| crystal | space group | system | method | result |
|---|---|---|---|---|
| Sc₂Rh₄TlAl | #123 | - | HISS | electronic DOS in a window of about ±0.4 eV centered on the Fermi energy 0.169 states/eV per atom |
| Sr₂SnO₄ | #138 | - | SevenNet-l3i5 (machine-learned potential) | E_f -2.39 eV atom⁻¹ |
| Hf₃Rh₂PdGaAl₂ | #8 | Co_Rh, 1 in 6 | optB88-vdW | electronic DOS in a window of about ±0.4 eV centered on the Fermi energy 0.480 states/eV per atom |
| Cd4Hg2S5Se | P3m1 | Al substituting for Hg (next to 1 S and 3 Se), 1 in 6 | rSCAN | calculated width of the largest electronic gap close to E_F 0.773 eV; calculated energy of the lowest unoccupied state relative to the highest occupied state 0.000 eV |